Computed values

Task: estimate the AM05 result for Sr3Zr2SnO9 (P4/mmm) (remark: doubtful: it includes the strain energy of another functional's geometry).
Answer: ΔH_f -3.06 eV atom⁻¹

Q: What does LDA give for BaPbHf2O6 (Cm) (remark: doubtful: it includes the strain energy of another functional's geometry)?
A: The ΔH_f is -3.25 eV atom⁻¹.

Task: estimate the LDA result for Ni2OSe (R-3m) (remark: doubtful: it includes the strain energy of another functional's geometry).
Answer: ΔH_f -0.36 eV atom⁻¹

Q: What does PET-OMat-S (machine-learned potential) give for Hf3IrSi4 (Pm)?
A: The ΔH_f is -0.62 eV atom⁻¹.

Q: What does r²SCAN+D3(BJ) give for LiAgCl2 (R3m) (remark: doubtful: it includes the strain energy of another functional's geometry)?
A: The ΔH_f is -1.32 eV atom⁻¹.

Q: What does r²SCAN give for defect chalcopyrite HgGa2S4 (I-4)?
A: The ΔH_f is -0.68 eV atom⁻¹.

Q: What does SevenNet-l3i5 (machine-learned potential) give for YLuAl2O6 (P-3m1)?
A: The ΔH_f is -3.28 eV atom⁻¹.

Q: What does MACE-MPA-0+D3(BJ) (machine-learned potential) give for BiVC2 (R3m)?
A: The ΔH_f is 0.88 eV atom⁻¹.

Q: What does LDA give for MoReS4 (Cm) (remark: doubtful: it includes the strain energy of another functional's geometry)?
A: The ΔH_f is -0.80 eV atom⁻¹.

Task: estimate the PBEsol result for YInN2 (I41/amd).
Answer: ΔH_f -0.87 eV atom⁻¹

Task: estimate the PBEsol result for LiZnF3 (Pnma).
Answer: ΔH_f -2.54 eV atom⁻¹

Task: estimate the MACE-MPA-0 (machine-learned potential) result for InBNP (P3m1).
Answer: ΔH_f -0.10 eV atom⁻¹